Q: What does HSE give for strontium substituting for zirconium (Sr<sub>Zr</sub>) in amorphous Zr<sub>33.33</sub>O<sub>66.67</sub> (arithmetic mean over sites) (remark: this method failed its lab check; a learned potential made the glass)?
A: The (0/-1) charge transition level above the VBM is 2.09 eV, the (0/-1) charge transition level below the CBM is 3.12 eV, the (0/-2) charge transition level above the VBM is 1.69 eV and the (0/-2) charge transition level below the CBM is 3.51 eV.

Q: What does HSE give for strontium substituting for hafnium (Sr<sub>Hf</sub>) in amorphous Hf<sub>33.33</sub>O<sub>66.67</sub> (arithmetic mean over sites) (remark: this method failed its lab check; a learned potential made the glass)?
A: The (0/-1) charge transition level above the VBM is 2.11 eV, the (0/-1) charge transition level below the CBM is 3.50 eV, the (-1/-2) charge transition level above the VBM is 1.24 eV, the (-1/-2) charge transition level below the CBM is 4.38 eV, the (0/-2) charge transition level above the VBM is 1.68 eV and the (0/-2) charge transition level below the CBM is 3.94 eV.

Task: estimate the r²SCAN result for the lithium interstitial (Li<sub>i</sub>) in amorphous Te<sub>33.33</sub>O<sub>66.67</sub> (arithmetic mean over sites) (remark: the same calculation in HSE06 failed its lab check; a learned potential made the glass).
Answer: (+1/0) charge transition level above the VBM 2.34 eV

Q: What does HSE give for tellurium substituting for hafnium (Te<sub>Hf</sub>) in amorphous Hf<sub>16.67</sub>Si<sub>16.67</sub>O<sub>66.67</sub> (arithmetic mean over sites) (remark: this method failed its lab check; a learned potential made the glass)?
A: The (+2/0) charge transition level above the VBM is 1.12 eV and the (+2/0) charge transition level below the CBM is 4.82 eV.

Task: estimate the HSE result for cobalt substituting for hafnium (Co<sub>Hf</sub>) in amorphous Hf<sub>12.5</sub>Al<sub>25</sub>O<sub>62.5</sub> (arithmetic mean over sites) (remark: this method failed its lab check; a learned potential made the glass; often metastable).
Answer: (-2/-3) charge transition level above the VBM 5.67 eV and (-2/-3) charge transition level below the CBM 0.06 eV

Q: What does HSE give for a nitrogen interstitial (N<sub>i</sub>) in amorphous Al<sub>50</sub>N<sub>50</sub> (arithmetic mean over sites) (remark: this method failed its lab check in oxides; a learned potential made the glass)?
A: The (+1/0) charge transition level above the VBM is 1.01 eV, the (+1/0) charge transition level below the CBM is 2.51 eV, the (0/-1) charge transition level above the VBM is 1.16 eV, the (0/-1) charge transition level below the CBM is 2.35 eV, the (-1/-2) charge transition level above the VBM is 2.91 eV and the (-1/-2) charge transition level below the CBM is 0.60 eV.

Task: estimate the HSE result for selenium substituting for oxygen (Se<sub>O</sub>) in amorphous Si<sub>33.33</sub>O<sub>66.67</sub> (arithmetic mean over sites) (remark: this method failed its lab check; a learned potential made the glass; HSE06 spreads holes too much in silica; often metastable).
Answer: (0/-1) charge transition level above the VBM 7.38 eV and (0/-1) charge transition level below the CBM 0.12 eV

Q: What does HSE give for Hf on Si's site in amorphous Si2N2O (mean over sites) (remark: this method failed its lab check in oxides; a learned potential made the glass)?
A: The (0/-1) charge transition level above the VBM is 3.87 eV and the (0/-1) charge transition level below the CBM is 0.82 eV.

Task: estimate the r²SCAN result for holes trapped by the film itself in amorphous Nb<sub>28.57</sub>O<sub>71.43</sub> (arithmetic mean over sites) (remark: the same calculation in HSE06 failed its lab check; a learned potential made the glass).
Answer: (+2/+1) charge transition level above the VBM 1.17 eV, (+1/0) charge transition level above the VBM 0.45 eV and (+2/0) charge transition level above the VBM 0.81 eV

Q: What does r²SCAN give for interstitial Co in amorphous Si3N4 (mean over sites) (remark: the same calculation in HSE06 failed its lab check in oxides; a learned potential made the glass)?
A: The (+3/+2) charge transition level above the VBM is -0.74 eV, the (+2/+1) charge transition level above the VBM is 0.28 eV and the (+1/0) charge transition level above the VBM is 1.61 eV.

Q: What does HSE give for zirconium substituting for tantalum (Zr<sub>Ta</sub>) in amorphous Ta<sub>28.57</sub>O<sub>71.43</sub> (arithmetic mean over sites) (remark: this method failed its lab check; a learned potential made the glass; the carrier often lies away from the defect)?
A: The (-1/-2) charge transition level above the VBM is 4.71 eV and the (-1/-2) charge transition level below the CBM is 0.18 eV.

Task: estimate the HSE result for Pb on Ga's site in amorphous InGaZnO4 (mean over sites) (remark: this method failed its lab check; a learned potential made the glass).
Answer: (+1/0) charge transition level above the VBM 2.27 eV, (+1/0) charge transition level below the CBM 0.42 eV, (0/-1) charge transition level above the VBM 1.73 eV, (0/-1) charge transition level below the CBM 0.96 eV, (+1/-1) charge transition level above the VBM 2.00 eV and (+1/-1) charge transition level below the CBM 0.69 eV

Q: What does r²SCAN give for holes trapped by the film itself in amorphous Hf2Si2O5N2 (mean over sites) (remark: the same calculation in HSE06 failed its lab check in oxides; a learned potential made the glass)?
A: The (+2/+1) charge transition level above the VBM is -0.08 eV, the (+1/0) charge transition level above the VBM is 0.18 eV and the (+2/0) charge transition level above the VBM is 0.05 eV.

Task: estimate the HSE result for interstitial Na in amorphous La2Hf2O7 (mean over sites) (remark: this method failed its lab check; a learned potential made the glass; the carrier often lies away from the defect).
Answer: (+1/0) charge transition level above the VBM 4.54 eV and (+1/0) charge transition level below the CBM 0.80 eV